Computed values

Cd₃Sn₃S₄Se₂ in P3m1 | GGA-PBEsol | shear modulus (Hill average) 28.72 GPa | Young's modulus (Hill average) 75.62 GPa | elastic constant C11 103.2 GPa | elastic constant C12 48.48 GPa | elastic constant C13 53.70 GPa | elastic constant C33 99.10 GPa
RbGeSbBr₆ in P312 | DFT-LDA | mean electron mass 0.58 m_e
Be₂Sn₂P₃Sb in C2, constrained to the Be₂Sn₂P₃As lattice | TPSSh | computed smallest direct gap 0.895 eV
Al₇P₂Sb₅ in R3m | HSE | computed smallest direct gap 0.918 eV
RbY₂CsS₄ in P-6m2 | BEEF-vdW | bulk modulus 41 GPa
Mg₃Cd₂ZnS₆ in P-4m2 | GGA-PBEsol | long-wavelength refractive index (mean over directions) 2.251 | birefringence (extraordinary less ordinary index) -0.020
full-Heusler LiRhGa₂ | r²SCAN | density of states within about 0.2 eV of the Fermi level 0.343 states/eV per atom | mean Fermi velocity 9.038 10⁵ m/s | Drude plasma energy (mean over directions) 7.556 eV | resistivity times mean free path, ρλ (mean over directions) 8.239 10⁻¹⁶ Ω m²
SrMgZnIn₂ in I-4m2 | GGA-PBEsol | resistivity times mean free path, ρλ (in the basal plane) 14.64 10⁻¹⁶ Ω m² | resistivity times mean free path, ρλ (along c) 12.73 10⁻¹⁶ Ω m² | Poisson's ratio (Hill average) 0.319 | longitudinal speed of sound in a polycrystal 3.533 km/s | transverse speed of sound in a polycrystal 1.821 km/s | elastic Debye temperature 206.9 K